Computed values

tetragonal Al4GeTe4 (I-4) by r²SCAN+rVV10 → total magnetic moment per atom 0.00 Bohr magnetons per atom
tetragonal Cu3AsSe4 (I-42m) by r²SCAN → density 5.64 g/cm³, energy above the convex hull of competing phases -7 meV per atom, E_coh 3.28 eV/atom, DOS at E_F 0.24 per eV per atom; vs observed: density = 5.74 g/cm³ (298 K, pycnometric)
Cu2Al2TeS3 (C2), interstitial F by r²SCAN, against HSE06's band edges → acceptor level above the VBM 0.59 eV, energy separation between the deepest defect level and the nearest band edge 0.59 eV
cubic PtGe2 (Fm-3m), (211) slab by r²SCAN → surface formation energy 0.82 J m⁻²